First-principles data

When CTi (space group P-6m2, no. 187) (at the lattice parameters of MoC) is calculated with HSE06, the density of states within about 0.2 eV of the Fermi level is 0.116 states/eV per atom.
We ran rMS-RPBEl on C<sub>4</sub>MoSiTi<sub>2</sub> (space group P3m1, no. 156) (ε<sub>biax</sub> = -2% in the (0001) plane) and found that its theoretical band gap is 0.00 eV.
When MgMnNNi<sub>2</sub> (space group P4/mmm, no. 123) is calculated with MACE-MPA-0 (machine-learned potential), the volume is 11.6 Å³/atom.
We ran PBE+U on Cr<sub>3</sub>Ni<sub>2</sub>O<sub>8</sub> (space group Cmc2<sub>1</sub>, no. 36) and found that its lattice constant a is 5.914 Å, its lattice constant b is 10.07 Å and its lattice constant c is 9.304 Å.